Ir(CH3C(O)CC(CH3)O)(acac)2 adsorbed on Ir(111), acac: acetylacetonate
functional: rev-vdW-DF2
remark: this method missed its lab check
formation energy (against Ir(s), CH4(g), H2O(g) and H2(g)): 14.65 eV

AlH(CH3)2Br adsorbed on Al/Sc-terminated Al3Sc(111)
functional: optB88-vdW//rev-vdW-DF2
remark: the same calculation in rev-vdW-DF2 missed its lab check; some starts fell apart, so it may be short-lived
formation energy (against Al(s), HBr(g), CH4(g) and H2(g)): -1.81 eV